Relaxed structures from a DFT study of the aqueous cleavage of the Si-Si bond of Si(OSiH3)2(SiH3)-SiH3 (a cluster model of silicon under its native oxide) by F⁻; 3 further explicit waters

They can include metastable forms and fragments. Learned potentials proposed many of the starting structures.

An intermediate (1 F, 18 H, 5 O and 5 Si atoms, charge -1, singlet), relaxed in B3LYP-D4 in a continuum of water:
29
pbc="F F F"
Si -1.575 -2.587 1.45
O -0.293 -1.718 0.9
Si 0.247 -1.165 -0.564
Si 2.151 -2.047 -1.604
O -0.51 0.184 -1.161
Si -1.806 0.506 -2.12
Si -0.657 1.312 2.73
F -0.748 -2.256 -1.466
O 2.369 1.985 -1.002
O 1.39 0.028 0.488
O 0.332 3.365 0.162
H -1.55 -2.533 2.929
H -1.48 -4.005 1.019
H -2.854 -2.018 0.96
H 2.335 -3.461 -1.171
H 1.965 -2.059 -3.081
H 3.415 -1.319 -1.312
H -3.044 -0.096 -1.568
H -1.593 0.004 -3.5
H -1.96 1.98 -2.159
H -0.293 0.337 3.842
H -2.053 0.778 2.436
H -1.06 2.486 3.614
H 0.127 2.699 0.872
H 1.682 2.608 -0.651
H 0.84 0.556 1.161
H 1.854 0.725 -0.067
H 3.22 2.356 -0.725
H -0.451 3.354 -0.413
